Relaxed structures from a DFT study of interstitial H near the interface of pseudomorphic Ge on Si(001)

They can include metastable forms and reference structures, such as a clean host or a free molecule. Learned potentials proposed many of the starting structures, and made any amorphous part.

A periodic cell (Ge240HSi240, net moment 1 μB), relaxed in HSE06:
481
Lattice="12.174 12.174 0 -12.174 12.174 0 0 0 33.8162" pbc="T T T"
Ge -0.606 1.828 0.697
Ge 3.046 3.045 0.697
Ge -1.824 5.48 0.698
Ge 1.828 6.697 0.697
Ge -6.694 7.913 0.698
Ge 5.481 7.915 0.697
Ge -3.042 9.131 0.697
Ge 9.134 9.134 0.697
Ge 0.615 10.346 0.691
Ge -7.911 11.566 0.698
Ge 4.264 11.567 0.696
Ge -4.258 12.782 0.697
Ge 7.918 12.791 0.692
Ge -0.605 14 0.696
Ge 3.046 15.219 0.698
Ge -5.475 16.436 0.697
Ge 6.698 16.437 0.699
Ge -1.822 17.655 0.695
Ge 1.828 18.871 0.698
Ge 0.611 22.523 0.698
Ge 0.004 0.002 2.162
Ge -1.215 3.654 2.162
Ge 2.438 4.87 2.161
Ge -6.084 6.088 2.164
Ge 6.092 6.089 2.16
Ge -2.433 7.306 2.163
Ge 1.22 8.523 2.16
Ge -7.302 9.739 2.161
Ge 4.873 9.742 2.161
Ge -3.648 10.957 2.162
Ge 8.531 10.968 2.154
Ge 0.012 12.172 2.154
Ge -8.518 13.393 2.161
Ge 3.657 13.393 2.162
Ge -4.864 14.61 2.16
Ge 7.308 14.611 2.163
Ge -1.211 15.829 2.159
Ge 2.439 17.046 2.163
Ge -2.428 19.481 2.159
Ge 1.221 20.697 2.162
Ge -3.04 3.045 3.624
Ge 0.611 4.263 3.62
Ge 4.265 5.482 3.619
Ge -4.257 6.697 3.625
Ge -0.606 7.914 3.622
Ge -9.127 9.131 3.622
Ge 3.045 9.134 3.62
Ge -5.475 10.346 3.621
Ge 6.704 10.365 3.608
Ge -1.81 11.558 3.61
Ge 10.353 11.569 3.623
Ge -10.343 12.783 3.62
Ge 1.831 12.784 3.622
Ge -6.69 14 3.619
Ge 5.482 14.003 3.624
Ge -3.036 15.219 3.616
Ge 0.613 16.437 3.623
Ge 4.264 17.655 3.624
Ge -4.254 18.873 3.616
Ge -0.604 20.09 3.623
Ge 1.217 2.434 5.08
Ge -3.648 4.871 5.087
Ge 0.003 6.088 5.082
Ge 3.657 7.309 5.079
Ge -4.867 8.523 5.086
Ge 7.323 8.542 5.059
Ge -1.214 9.739 5.085
Ge -9.735 10.958 5.082
Ge 2.439 10.958 5.085
Ge -6.082 12.174 5.079
Ge 6.09 12.177 5.085
Ge -2.409 13.387 5.061
Ge 9.743 13.394 5.087
Ge 1.225 14.611 5.083
Ge -7.296 15.829 5.076
Ge 4.874 15.829 5.085
Ge -3.643 17.047 5.076
Ge 0.005 18.263 5.084
Ge 3.655 19.481 5.086
Ge -1.21 21.918 5.084
Ge -0.604 1.828 6.55
Ge -1.821 5.479 6.549
Ge 1.828 6.701 6.542
Ge -6.693 7.915 6.548
Ge 5.495 7.947 6.51
Ge -3.041 9.13 6.548
Ge 9.137 9.135 6.543
Ge 0.613 10.348 6.546
Ge -7.908 11.563 6.543
Ge 4.263 11.569 6.548
Ge -4.229 12.766 6.512
Ge 7.916 12.786 6.548
Ge -0.6 14 6.543
Ge -9.125 15.219 6.533
Ge 3.049 15.221 6.546
Ge -5.468 16.438 6.537
Ge 6.699 16.438 6.548
Ge -1.821 17.654 6.545
Ge 1.83 18.872 6.548
Ge 0.615 22.526 6.548
Ge 0.004 0.003 8.013
Ge -1.212 3.653 8.013
Ge 2.433 4.865 7.995
Ge -6.084 6.089 8.011
Ge 6.124 6.13 7.959
Ge -2.433 7.303 8.011
Ge 1.218 8.521 8.01
Ge -7.302 9.741 8.011
Ge 4.873 9.741 8.007
Ge -3.649 10.957 8.009
Ge 8.525 10.958 8.008
Ge 0.004 12.174 8.008
Ge -8.526 13.395 7.996
Ge 3.654 13.395 8.01
Ge -4.816 14.597 7.963
Ge 7.306 14.612 8.01
Ge -1.205 15.829 8.005
Ge 2.441 17.046 8.009
Ge -2.423 19.484 8.005
Ge 1.223 20.699 8.009
Ge 4.276 5.562 9.39
Ge -6.636 13.945 9.393
Ge -3.043 3.045 9.475
Ge 0.613 4.275 9.476
Ge -4.259 6.697 9.475
Ge -0.609 7.916 9.473
Ge -9.126 9.129 9.473
Ge 3.044 9.132 9.471
Ge -5.477 10.348 9.474
Ge 6.697 10.351 9.471
Ge -1.823 11.565 9.471
Ge 10.348 11.565 9.473
Ge -10.336 12.774 9.475
Ge 1.828 12.784 9.473
Ge 5.479 14.003 9.474
Ge -3.029 15.217 9.468
Ge 0.618 16.436 9.472
Ge 4.265 17.654 9.475
Ge -4.249 18.879 9.467
Ge -0.601 20.091 9.472
Ge -6.984 15.937 10.669
Ge 1.147 2.412 10.919
Ge -3.655 4.869 10.937
Ge -0.01 6.091 10.941
Ge 3.657 7.31 10.941
Ge -4.867 8.523 10.938
Ge 7.309 8.527 10.932
Ge -1.219 9.74 10.938
Ge -9.744 10.948 10.941
Ge 2.429 10.955 10.936
Ge -6.081 12.174 10.943
Ge 6.074 12.171 10.935
Ge -2.427 13.391 10.933
Ge 9.706 13.379 10.934
Ge 1.219 14.609 10.936
Ge 4.869 15.827 10.938
Ge -3.61 17.058 10.925
Ge 0.021 18.268 10.932
Ge 3.66 19.48 10.938
Ge -1.218 21.913 10.936
H -8.232 15.522 11.658
Ge -0.656 1.811 12.411
Ge -1.834 5.478 12.404
Ge 1.821 6.698 12.392
Ge -6.692 7.915 12.403
Ge 5.483 7.923 12.396
Ge -3.043 9.129 12.401
Ge 9.131 9.132 12.401
Ge 0.605 10.347 12.4
Ge -7.917 11.56 12.394
Ge 4.251 11.564 12.4
Ge -4.251 12.778 12.396
Ge 7.889 12.776 12.406
Ge -0.606 14 12.4
Ge 3.043 15.217 12.4
Ge 6.693 16.436 12.402
Ge -5.413 16.457 12.417
Ge -1.797 17.664 12.401
Ge 1.837 18.873 12.402
Ge 0.603 22.518 12.405
Ge 2.705 2.928 12.679
Ge -1.232 3.652 13.868
Ge 2.376 4.928 13.941
Ge 6.076 6.097 13.86
Ge -2.439 7.304 13.867
Ge 1.215 8.521 13.864
Ge -7.306 9.739 13.866
Ge 4.865 9.741 13.864
Ge -3.653 10.954 13.865
Ge 8.514 10.954 13.865
Ge -0.003 12.173 13.863
Ge 12.162 12.166 13.868
Ge -8.534 13.308 13.944
Ge 3.647 13.391 13.863
Ge -4.874 14.595 13.86
Ge 7.295 14.608 13.865
Ge -1.219 15.825 13.862
Ge 2.433 17.042 13.864
Ge 6.084 18.26 13.865
Ge -2.436 19.48 13.863
Ge 1.215 20.694 13.866
Ge 4.266 5.478 15.337
Ge -4.266 6.695 15.328
Ge -0.612 7.911 15.327
Ge 3.041 9.128 15.325
Ge -5.481 10.349 15.326
Ge 6.69 10.346 15.326
Ge -1.828 11.566 15.326
Ge 10.337 11.56 15.329
Ge 1.822 12.782 15.325
Ge -6.693 14.005 15.339
Ge 5.471 13.999 15.327
Ge -3.049 15.217 15.322
Ge 9.118 15.216 15.329
Ge 0.605 16.433 15.325
Ge 4.257 17.65 15.326
Ge -4.265 18.868 15.322
Ge -0.612 20.087 15.327
Ge 3.039 21.304 15.328
Ge 0.557 4.274 15.369
Ge -10.383 12.742 15.371
Ge 1.208 2.433 16.799
Ge -3.661 4.87 16.795
Ge -0.03 6.103 16.827
Ge 3.646 7.307 16.796
Ge -4.875 8.522 16.793
Ge 7.297 8.519 16.79
Ge -1.221 9.739 16.791
Ge -9.756 10.926 16.827
Ge 2.431 10.955 16.79
Ge -6.091 12.169 16.797
Ge 6.083 12.173 16.791
Ge -2.441 13.391 16.79
Ge 9.734 13.39 16.792
Ge 1.213 14.607 16.791
Ge -7.311 15.825 16.802
Ge 4.863 15.824 16.793
Ge -3.659 17.042 16.788
Ge -0.004 18.259 16.79
Ge 3.648 19.476 16.791
Ge -1.224 21.909 16.795
Si -0.617 1.824 18.203
Si 3.035 3.041 18.203
Si -1.851 5.483 18.218
Si 1.82 6.697 18.204
Si -6.701 7.912 18.197
Si 5.473 7.912 18.199
Si -3.049 9.131 18.196
Si 9.123 9.126 18.197
Si 0.605 10.347 18.195
Si -7.919 11.561 18.203
Si 4.257 11.564 18.195
Si -4.265 12.781 18.199
Si 7.908 12.781 18.197
Si -0.614 13.999 18.195
Si 3.037 15.216 18.197
Si -5.48 16.435 18.2
Si 6.688 16.434 18.198
Si -1.831 17.65 18.194
Si 1.821 18.867 18.197
Si 0.59 22.504 18.22
Si 4.865 9.739 19.549
Si 8.517 10.955 19.548
Si -0.005 12.173 19.547
Si 3.648 13.39 19.548
Si 7.299 14.607 19.549
Si -1.223 15.825 19.547
Si 2.429 17.042 19.549
Si -2.441 19.475 19.549
Si -1.226 3.651 19.555
Si 2.429 4.869 19.553
Si 6.081 6.086 19.551
Si -2.451 7.31 19.56
Si 1.213 8.524 19.552
Si -7.308 9.736 19.552
Si -3.656 10.955 19.55
Si 12.166 12.171 19.555
Si -8.527 13.389 19.552
Si -4.874 14.607 19.551
Si 6.081 18.261 19.55
Si 1.207 20.682 19.561
Si 0.602 4.26 20.908
Si 4.256 5.477 20.908
Si -4.273 6.698 20.915
Si -0.614 7.914 20.908
Si 3.04 9.131 20.908
Si -5.482 10.347 20.91
Si 6.692 10.347 20.907
Si -1.83 11.564 20.907
Si 10.341 11.563 20.909
Si -10.354 12.781 20.908
Si 1.822 12.782 20.906
Si -6.7 13.999 20.908
Si 5.473 13.999 20.906
Si -3.047 15.216 20.907
Si 9.123 15.216 20.91
Si 0.603 16.433 20.907
Si 4.255 17.652 20.907
Si -4.265 18.868 20.907
Si -0.618 20.077 20.914
Si 3.038 21.302 20.909
Si 1.213 2.434 22.264
Si -3.657 4.87 22.265
Si -0.004 6.088 22.264
Si 3.649 7.305 22.263
Si -4.877 8.524 22.271
Si 7.301 8.521 22.263
Si -1.221 9.739 22.265
Si -9.744 10.955 22.264
Si 2.432 10.957 22.264
Si -6.091 12.173 22.264
Si 6.083 12.174 22.263
Si -2.438 13.39 22.264
Si 9.734 13.39 22.265
Si 1.213 14.607 22.263
Si -7.309 15.825 22.264
Si 4.866 15.826 22.263
Si -3.657 17.042 22.264
Si -0.007 18.254 22.269
Si 3.647 19.477 22.266
Si -1.222 21.91 22.264
Si -0.613 1.825 23.62
Si 3.039 3.043 23.621
Si -1.83 5.479 23.62
Si 1.823 6.696 23.62
Si -6.703 7.914 23.624
Si 5.475 7.913 23.62
Si -3.047 9.13 23.621
Si 9.127 9.129 23.621
Si 0.606 10.348 23.62
Si -7.917 11.564 23.62
Si 4.258 11.566 23.62
Si -4.264 12.782 23.62
Si 7.909 12.782 23.621
Si -0.612 13.999 23.62
Si 3.04 15.217 23.619
Si -5.482 16.433 23.62
Si 6.691 16.435 23.62
Si -1.832 17.648 23.624
Si 1.821 18.868 23.621
Si 0.604 22.52 23.62
Si -1.22 3.652 24.976
Si 2.432 4.87 24.976
Si 6.085 6.087 24.976
Si -2.437 7.304 24.977
Si 1.215 8.522 24.976
Si -7.309 9.74 24.978
Si 4.867 9.739 24.976
Si -3.655 10.957 24.977
Si 8.519 10.956 24.977
Si -0.003 12.174 24.976
Si 12.171 12.173 24.976
Si -8.525 13.391 24.976
Si 3.65 13.392 24.976
Si -4.872 14.608 24.977
Si 7.301 14.609 24.976
Si -1.221 15.823 24.979
Si 2.432 17.042 24.976
Si 6.084 18.261 24.977
Si -2.438 19.477 24.977
Si 1.214 20.695 24.977
Si -3.046 3.044 26.332
Si 0.607 4.261 26.331
Si 4.259 5.478 26.332
Si -4.263 6.696 26.333
Si -0.61 7.914 26.332
Si 3.042 9.13 26.332
Si -5.481 10.348 26.333
Si 6.694 10.348 26.332
Si -1.828 11.565 26.333
Si 10.346 11.565 26.332
Si -10.35 12.782 26.332
Si 1.824 12.783 26.332
Si -6.698 13.999 26.332
Si 5.476 14.001 26.333
Si -3.047 15.215 26.334
Si 0.606 16.434 26.333
Si 4.258 17.652 26.333
Si -4.263 18.868 26.333
Si -0.611 20.086 26.333
Si 3.04 21.305 26.334
Si 1.216 2.435 27.688
Si -3.653 4.87 27.688
Si 0 6.088 27.687
Si 3.652 7.305 27.688
Si -4.871 8.522 27.689
Si 7.304 8.521 27.688
Si -1.218 9.739 27.689
Si -9.741 10.957 27.689
Si 2.434 10.957 27.688
Si -6.089 12.174 27.689
Si 6.086 12.175 27.688
Si -2.436 13.39 27.691
Si 9.738 13.392 27.688
Si 1.216 14.609 27.689
Si -7.305 15.826 27.688
Si 4.869 15.827 27.689
Si -3.653 17.043 27.689
Si -0.001 18.26 27.689
Si 3.651 19.479 27.689
Si -1.219 21.913 27.688
Si -0.609 1.827 29.044
Si 3.043 3.044 29.045
Si -1.826 5.48 29.043
Si 1.826 6.696 29.044
Si -6.697 7.913 29.045
Si 5.479 7.913 29.044
Si -3.044 9.131 29.044
Si 9.13 9.131 29.045
Si 0.608 10.348 29.044
Si -7.914 11.565 29.045
Si 4.261 11.566 29.044
Si -4.262 12.782 29.046
Si 7.913 12.784 29.044
Si -0.609 14 29.045
Si 3.043 15.218 29.044
Si -5.479 16.435 29.045
Si 6.695 16.436 29.044
Si -1.827 17.652 29.045
Si 1.825 18.87 29.045
Si 0.608 22.522 29.045
Si 0.001 0.002 30.401
Si -1.216 3.655 30.399
Si 2.436 4.87 30.401
Si -6.087 6.088 30.401
Si 6.088 6.088 30.401
Si -2.434 7.305 30.4
Si 1.218 8.522 30.4
Si -7.304 9.74 30.401
Si 4.872 9.74 30.399
Si -3.652 10.957 30.401
Si 8.523 10.958 30.4
Si 0.001 12.174 30.401
Si -8.521 13.392 30.401
Si 3.653 13.392 30.4
Si -4.869 14.609 30.402
Si 7.305 14.61 30.4
Si -1.217 15.826 30.401
Si 2.436 17.044 30.401
Si -2.434 19.479 30.401
Si 1.218 20.697 30.401
Si -3.042 3.047 31.756
Si 0.61 4.262 31.758
Si 4.262 5.479 31.758
Si -4.26 6.697 31.758
Si -0.608 7.913 31.757
Si -9.13 9.131 31.759
Si 3.046 9.13 31.756
Si -5.478 10.348 31.759
Si 6.697 10.349 31.758
Si -1.825 11.566 31.758
Si 10.349 11.567 31.757
Si -10.347 12.783 31.758
Si 1.828 12.784 31.757
Si -6.695 14 31.758
Si 5.479 14.002 31.758
Si -3.042 15.218 31.759
Si 0.61 16.435 31.758
Si 4.262 17.653 31.759
Si -4.26 18.871 31.758
Si -0.607 20.088 31.757
Si 1.22 2.437 33.109
Si -3.651 4.871 33.11
Si 0.002 6.088 33.11
Si 3.655 7.306 33.109
Si -4.868 8.522 33.11
Si 7.307 8.524 33.109
Si -1.216 9.74 33.109
Si -9.738 10.957 33.11
Si 2.44 10.957 33.106
Si -6.085 12.174 33.11
Si 6.09 12.176 33.109
Si -2.432 13.392 33.11
Si 9.743 13.396 33.106
Si 1.221 14.61 33.109
Si -7.302 15.827 33.109
Si 4.872 15.827 33.111
Si -3.649 17.045 33.109
Si 0.003 18.263 33.108
Si 3.654 19.479 33.11
Si -1.215 21.915 33.108
